We ran r²SCAN+rVV10 on the reaction Ge-O + HF → Ge-F + H-O of one molecule with one Ge-O bond in amorphous-phase GeO2 (at one 1.77 Å bond picked for a low product, with the attacked Ge bonded to 4 O, and the leaving O to 2 Ge at an angle of 114° to the bond, with the molecule beside it, before it reacts) (remark: a learned potential made the glass) and found that its Bader charge on Ge at the site of attack is 2.57 e, its partial charge (Bader) on the leaving O is -1.19 e, its AIM charge on the fluorine atom from the reactant molecule is -0.74 e and its net atomic charge of the transferred H from Bader analysis is 0.70 e.